First-principles data

Formula  Space group  System  Functional  Remark  Result
SiO2 on the polar faces of 4H-SiC  -  C dangling bond (backed by three Si, a C adatom over a second-layer C) with added F (charge 0; 1.1 Å into the amorphous SiO2 from the interface at the Si face (0001) of 4H-SiC; nearest its centre are C at 0.7 Å, F at 0.7 Å and Si at 2.5 Å) in a stack  PBEsol on HSE06 geometries  atoms' shifts narrowly missed their lab check; one small model of the interface  defect-induced initial-state C 1s CLS of a single atom at 0.7 Å from the centre of the defect 2.04 eV; defect-induced initial-state Si 2p binding-energy shift averaged over 3 atoms 2.5 Å from the defect center -0.01 eV; defect-induced initial-state C 1s CLS of a single atom at 2.9 Å from the centre of the defect 0.19 eV; defect-induced initial-state O 1s CLS of a single atom at 3.1 Å from the centre of the defect -0.25 eV; defect-induced O 1s core-level binding energy shift (initial-state approximation, single atom at 3.3 Å from the defect centre, lower-valued of 2 groups there) -0.05 eV; initial-state O 1s BE shift due to the defect for the atom with the higher of 2 distinct values 3.3 Å from its center 0.02 eV
a 2-atom Mo cluster on Si(111), with one CH3 on each top Si atom  -  unreacted with the surface  DFT-PBEsol  the same calculation in r2SCAN+rVV10 missed its lab check; rests on an intact structure that is metastable against reacting with the surface  energy of the heaped or upright form less the flat-lying form 0.06 eV
OH-terminated amorphous SiO2 (4.1 OH nm⁻²)  -  reaction O-H* + SiH(NMe2)3 → O-Si(NMe2)3* + H2 (first ligand exchange), cell area 1.45 nm²  r2SCAN+rVV10  one patch of a glass that a learned potential made  Si–O interatomic distance for the new bond in the product structure 1.68 angstrom
Al self-adatom on Al(100)  -  -  RPBE  the same calculation in r2SCAN+rVV10 missed its lab check on metal adatoms  adatom adsorption energy, E_ads = E(slab+atom) − E(slab) − E(atom) -2.803 eV
amorphous indium-zinc oxide (1:1 In:Zn)  -  O atom (of a hydroxyl; neighbours In at 2.19 Å (which has 5 O), In at 2.48 Å (6 O), In at 2.56 Å (6 O); H at 0.969 Å; 0.97 Å from the defect) at interstitial H (charge +1; as a hydroxyl; nearest metals Zn at 2.3 Å, Zn at 2.5 Å, In at 2.6 Å, Zn at 2.9 Å and In at 2.9 Å)  r2SCAN ΔSCF  a learned potential made the glass; without the cell's charged background, about 0.2 eV higher per unit of positive charge  O 1s binding energy relative to the average for oxygen in the defect-free film 1.69 eV
TaC  No. 225  vacancy-mediated Co diffusion, substitutional on the Ta site, paired with V_Ta  DFT-r2SCAN  -  QB(Co, TS) from Bader charge analysis 0.61 e; m_Co at the TS 1.56 μ_B; V_rel (saddle point) 3.4 Å³; minimum Co-C distance at the transition state 1.97 angstrom
exchange reaction TaBr5(g) + Si2H6(g) → TaHBr4(g) + SiH3SiH2Br(g)  -  -  PW6B95-D3(BJ)//ωB97X-D3(BJ)  not checked against measurements  activation enthalpy ΔH‡ at 298 K for the singlet pathway from isolated reactants 58.5 kJ mol⁻¹
gaseous Fe(CO)4(SMe2)⁺  -  doublet, cation of: tetracarbonyl(dimethyl sulfide)iron  ωB97X-D3(BJ)  -  largest carbon–iron–sulfur bond angle 161 °